DFT results

Sn2Ge2O7 (space group C2); a search for surface states (r2SCAN); calculated part of the gap that surface states fill: 0.17 eV; calculated reach of filled surface states into the gap: 0.11 eV; calculated reach of empty surface states into the gap: 0.06 eV
BeGeP2 (space group I-42d), face: (1 1 0); a search for surface states (r2SCAN); calculated part of the gap that surface states fill: 0.44 eV; calculated reach of filled surface states into the gap: 0.00 eV; calculated reach of empty surface states into the gap: 0.44 eV
BiAg₃Te₃ (space group No. 148), face: (0 0 1); a search for surface states (r2SCAN+rVV10) (remark: a narrow gap among heavy atoms, without spin-orbit coupling); calculated part of the gap that surface states fill: 0.32 eV; calculated reach of filled surface states into the gap: 0.00 eV; calculated reach of empty surface states into the gap: 0.32 eV
Zn₂CaN₂ (space group No. 164), face: (1 0 1); a search for surface states (r2SCAN); calculated part of the gap that surface states fill: 0.04 eV; calculated reach of filled surface states into the gap: 0.01 eV; calculated reach of empty surface states into the gap: 0.03 eV
AgGa2AsSe2 (space group Cc); a search for surface states (r2SCAN+rVV10); calculated part of the gap that surface states fill: 0.00 eV; calculated reach of filled surface states into the gap: 0.00 eV; calculated reach of empty surface states into the gap: 0.00 eV
Ga₂MgSiN₄ (space group No. 31); a search for surface states (r2SCAN) (remark: may differ on a face or cut of like energy); calculated part of the gap that surface states fill: 0.73 eV; calculated reach of filled surface states into the gap: 0.32 eV; calculated reach of empty surface states into the gap: 0.41 eV
CdMg₂O₃ (space group No. 36); a search for surface states (r2SCAN) (remark: may differ on a face or cut of like energy); calculated part of the gap that surface states fill: 0.29 eV; calculated reach of filled surface states into the gap: 0.26 eV; calculated reach of empty surface states into the gap: 0.03 eV
wurtzite aluminum nitride, face: (1 1 0); a search for surface states (r2SCAN); calculated part of the gap that surface states fill: 1.12 eV; calculated reach of filled surface states into the gap: 0.12 eV; calculated reach of empty surface states into the gap: 1.01 eV
SrCu2GeSe4 (space group Ama2), face: (0 1 0); a search for surface states (r2SCAN) (remark: may differ on a face or cut of like energy); calculated part of the gap that surface states fill: 0.15 eV; calculated reach of filled surface states into the gap: 0.13 eV; calculated reach of empty surface states into the gap: 0.02 eV
zinc-blende AlAs (space group F-43m), face: (1 1 0), atoms: as cut; a search for surface states (r2SCAN); calculated part of the gap that surface states fill: 0.75 eV; calculated reach of filled surface states into the gap: 0.18 eV; calculated reach of empty surface states into the gap: 0.56 eV
ZnInAsSe (space group Pmn21); a search for surface states (r2SCAN+rVV10); calculated part of the gap that surface states fill: 0.01 eV; calculated reach of filled surface states into the gap: 0.01 eV; calculated reach of empty surface states into the gap: 0.00 eV
BeCdSi2P4 (space group I-4), face: (1 1 0); a search for surface states (r2SCAN+rVV10); calculated part of the gap that surface states fill: 0.75 eV; calculated reach of filled surface states into the gap: 0.08 eV; calculated reach of empty surface states into the gap: 0.67 eV
ilmenite-type ZnSnO3 (space group R-3); a search for surface states (r2SCAN); calculated part of the gap that surface states fill: 0.00 eV; calculated reach of filled surface states into the gap: 0.00 eV; calculated reach of empty surface states into the gap: 0.00 eV
yttrium indium oxide (space group No. 185), face: (1 1 0), atoms: as cut; a search for surface states (r2SCAN); calculated part of the gap that surface states fill: 0.94 eV; calculated reach of filled surface states into the gap: 0.54 eV; calculated reach of empty surface states into the gap: 0.40 eV
WDyB₄ (space group No. 55); a search for surface states (r2SCAN) (remark: may differ on a face or cut of like energy; 4f levels left out); calculated part of the gap that surface states fill: 0.26 eV
Ti₄Sb₂O₁₁ (space group No. 15), face: (0 0 1); a search for surface states (r2SCAN) (remark: may differ on a face or cut of like energy); calculated part of the gap that surface states fill: 0.18 eV; calculated reach of filled surface states into the gap: 0.08 eV; calculated reach of empty surface states into the gap: 0.10 eV
rhombohedral aluminum carbide, face: (0 0 1), atoms: as cut; a search for surface states (r2SCAN); calculated part of the gap that surface states fill: 0.12 eV; calculated reach of filled surface states into the gap: 0.02 eV; calculated reach of empty surface states into the gap: 0.11 eV
marcasite-type RuP2 (space group Pnnm), face: (0 1 0); a search for surface states (r2SCAN); calculated part of the gap that surface states fill: 0.38 eV; calculated reach of filled surface states into the gap: 0.38 eV; calculated reach of empty surface states into the gap: 0.00 eV
CaBe2N2 (space group I4/mcm), face: (0 0 1), atoms: as cut; a search for surface states (r2SCAN); calculated part of the gap that surface states fill: 2.91 eV
AlAcO₃ (space group No. 221), face: (1 1 0); a search for surface states (r2SCAN); calculated part of the gap that surface states fill: 0.79 eV; calculated reach of filled surface states into the gap: 0.44 eV; calculated reach of empty surface states into the gap: 0.35 eV
α-AgSbS2 (space group C2/c), face: (0 0 1), atoms: as cut; a search for surface states (r2SCAN+rVV10); calculated part of the gap that surface states fill: 0.87 eV; calculated reach of filled surface states into the gap: 0.22 eV; calculated reach of empty surface states into the gap: 0.65 eV
copper barium tin selenide (space group No. 40), face: (0 1 0); a search for surface states (r2SCAN); calculated part of the gap that surface states fill: 0.21 eV; calculated reach of filled surface states into the gap: 0.21 eV; calculated reach of empty surface states into the gap: 0.00 eV
wurtzite boron phosphide, face: (1 1 0); a search for surface states (r2SCAN); calculated part of the gap that surface states fill: 0.57 eV; calculated reach of filled surface states into the gap: 0.00 eV; calculated reach of empty surface states into the gap: 0.57 eV
AlZnAsS (space group No. 31); a search for surface states (r2SCAN); calculated part of the gap that surface states fill: 0.07 eV; calculated reach of filled surface states into the gap: 0.01 eV; calculated reach of empty surface states into the gap: 0.06 eV
Ag2CdSnTe4 (space group I-4); a search for surface states (r2SCAN+rVV10) (remark: may differ on a face or cut of like energy; a learned potential puts a cut that couldn't be used 0.07 J/m² lower; a narrow gap among heavy atoms, without spin-orbit coupling); calculated part of the gap that surface states fill: 0.00 eV; calculated reach of filled surface states into the gap: 0.00 eV; calculated reach of empty surface states into the gap: 0.00 eV
BeCu₂SiTe₄ (space group No. 82); a search for surface states (r2SCAN) (remark: may differ on a face or cut of like energy; a learned potential puts a cut that couldn't be used 0.05 J/m² lower); calculated part of the gap that surface states fill: 0.81 eV
calcium orthogermanate (space group No. 62), face: (1 0 0), atoms: as cut; a search for surface states (r2SCAN); calculated part of the gap that surface states fill: 1.55 eV; calculated reach of filled surface states into the gap: 0.28 eV; calculated reach of empty surface states into the gap: 1.27 eV
Sn₂HgMgP₄ (space group No. 82), face: (1 1 0); a search for surface states (r2SCAN+rVV10); calculated part of the gap that surface states fill: 0.05 eV; calculated reach of filled surface states into the gap: 0.01 eV; calculated reach of empty surface states into the gap: 0.04 eV
RuNbSb half-Heusler; a search for surface states (r2SCAN) (remark: may differ on a face or cut of like energy); calculated part of the gap that surface states fill: 0.57 eV
SnZnCu₂Te₃Se (space group No. 1); a search for surface states (r2SCAN) (remark: may differ on a face or cut of like energy; a narrow gap among heavy atoms, without spin-orbit coupling); calculated part of the gap that surface states fill: 0.24 eV
SnZnCu₂TeSe₃ (space group No. 1), face: (2 0 3); a search for surface states (r2SCAN+rVV10) (remark: may differ on a face or cut of like energy; a narrow gap among heavy atoms, without spin-orbit coupling); calculated part of the gap that surface states fill: 0.12 eV
PtSnS (space group P213), face: (1 0 0), atoms: as cut; a search for surface states (r2SCAN); calculated part of the gap that surface states fill: 0.88 eV